Calculated properties

| Crystal | System | Functional | Remark | Result |
|---|---|---|---|---|
| clean InN(11-20) surface | reaction Ga(C2H5)3(g) → Ga(C2H5)2* + C2H5* (dissociative adsorption; Ga(C2H5)2 goes to the N atom and C2H5 to the In atom) at two bonded surface atoms (bare In and bare N), slab model with a 1.40 nm² lateral cell | transition-state theory on rev-vdW-DF2//r2SCAN+rVV10 | r2SCAN+rVV10 missed its lab check on barriers | base-10 logarithm of the rate constant (s⁻¹) at 400 °C, with the adsorbed state as the initial state 10.9; base-10 logarithm of the rate constant (s⁻¹) at 550 °C, with the adsorbed state as the initial state 11.3; base-10 logarithm of the rate constant (s⁻¹) at 700 °C, with the adsorbed state as the initial state 11.5 |
| amorphous SiO2 with 4.1 OH per nm² | reaction O-H* + O-Ta(NtBu)(NMe2)2* → (O)2Ta(NtBu)(NMe2)* + HNMe2 (later ligand exchange; following O-H* + Ta(NtBu)(NMe2)3 → O-Ta(NtBu)(NMe2)2* + HNMe2; the grafted Ta is bonded to one O of the surface), 1.45 nm² cell | transition-state theory on rev-vdW-DF2//r2SCAN+rVV10 | r2SCAN+rVV10 missed its lab check on barriers; may be largely strain; one patch of a glass that a learned potential made | log10 of the first-order rate constant for barrier crossing in 1/s at 100 °C 7.3; log10 of the first-order rate constant for barrier crossing in 1/s at 200 °C 8.3; log10 of the first-order rate constant for barrier crossing in 1/s at 300 °C 8.9; log10 of the first-order rate constant for barrier crossing in 1/s at 400 °C 9.4 |
| bare monoclinic ZrO2(-111) | reaction N2H4 → NHNH2* + H* (dissociative adsorption), 1.33 nm² cell | transition-state theory on HSE06-D3(BJ)//r2SCAN+rVV10 | r2SCAN+rVV10 missed its lab check on barriers; a higher saddle may lie on the way | log_10 k(100 °C) for barrier crossing by the adsorbed reactant (k in s⁻¹) 2.4; log_10 k(200 °C) for barrier crossing by the adsorbed reactant (k in s⁻¹) 4.6; log_10 k(300 °C) for barrier crossing by the adsorbed reactant (k in s⁻¹) 6.1; log_10 k(400 °C) for barrier crossing by the adsorbed reactant (k in s⁻¹) 7.1 |
| amorphous Si3N4 with 4.3 NH2 and 4.3 NH per nm² | etch step (*N)3Si(NH2) + HF(g) + NH3(g) → (*N)2SiF(NH2) + *NH + NH3(g) (HF breaking the Si-N back bond, with NH3 as the proton's relay), at the Si that starts bonded to N at 1.72, N at 1.75, N at 1.77 and N at 1.77 Å, whose 1.77 Å bond breaks, 1.16 nm² cell | transition-state theory on r2SCAN+rVV10 | this method missed its lab check on barriers; a higher saddle may lie on the way; its edge-sharing tetrahedra may be unusually reactive; one patch of a glass that a learned potential made; one site of one small amorphous model; the barrier may be largely the molecule's release from another site; the surface is metastable, as it has a lower form | log10 of the forward rate constant (s⁻¹) at 25 °C, starting from the adsorbed reactant -24.6; log10 of the forward rate constant (s⁻¹) at 250 °C, starting from the adsorbed reactant -8.5; log10 of the forward rate constant (s⁻¹) at 600 °C, starting from the adsorbed reactant 0.1 |
| bare Cu(100) | reaction N2H4 → NH2* + NH2* (dissociative adsorption), 1.01 nm² cell | transition-state theory on r2SCAN+rVV10 | this method missed its lab check on barriers | base-10 logarithm of the rate constant (s⁻¹) at 100 °C, with the adsorbed state as the initial state 3.8; base-10 logarithm of the rate constant (s⁻¹) at 200 °C, with the adsorbed state as the initial state 6.0; base-10 logarithm of the rate constant (s⁻¹) at 300 °C, with the adsorbed state as the initial state 7.4; base-10 logarithm of the rate constant (s⁻¹) at 400 °C, with the adsorbed state as the initial state 8.4 |
| H-terminated Si(100)-(2×1) with one H per dimer atom | reaction Si-H* + TaCl5 → Si-Cl* + TaHCl4 (ligand's swap with surface hydrogen), simulation box cross-sectional area: 1.18 nm2 | transition-state theory on HSE06-D3(BJ)//r2SCAN+rVV10 with a ωB97M-V cluster correction | not checked against measurements | log_10 k(300 °C) for barrier crossing by the adsorbed reactant (k in s⁻¹) 3.0; log_10 k(400 °C) for barrier crossing by the adsorbed reactant (k in s⁻¹) 4.4 |
| otherwise bare Ge(001)-(2×1) | reaction SiH2Cl* → SiHCl* + H* (decomposition of an adsorbed fragment; the group's H moves to a surface Ge atom that is three or more bonds from its site, and its Si atom bonds to a surface Ge atom that is two bonds from its site) at the two atoms of one dimer (Ge-SiH2Cl and Ge-Cl), slab model with a 2.56 nm² lateral cell | transition-state theory on rev-vdW-DF2//r2SCAN+rVV10 | r2SCAN+rVV10 missed its lab check on barriers; a higher saddle may lie on the way; a state with two lone dangling bonds may have a lower, spin-polarized form; other bonds change too; the reference surface relaxed to a lower form | log k (base 10, s⁻¹), 300 °C 3.0; log k (base 10, s⁻¹), 400 °C 4.5; log k (base 10, s⁻¹), 500 °C 5.5 |